Computed values

Calculations on the reaction Ru(Me-amd)2(CO)2* → Ru(CH3NC(CH3)NCH2)(Me-amd)(CO)2* + H* on Ru(0001) precovered with 12.6 Si per nm² (1.59 nm² cell, Me-amd: N,N'-dimethylacetamidinate) with rev-vdW-DF2 (remark: this method missed its lab check on clean surfaces' barriers; the layer has a lower arrangement that the search missed; the surface itself rearranges; the search may have missed a lower arrangement of the layer) yield an energy of the transition state relative to the gas-phase reactant of -0.36 eV.
With optB88-vdW//rev-vdW-DF2, we obtain for CH3CH2I(ads) → CH3CHI(ads) + H(ads) on Ir(111) at a F precoverage of 11.6 nm⁻² (lateral cell area: 1.03 nm²) (remark: the same calculation in rev-vdW-DF2 missed its lab check on clean surfaces' barriers; any barrier to entering the layer is left out) an energy of the transition state relative to the gas-phase reactant of -1.61 eV.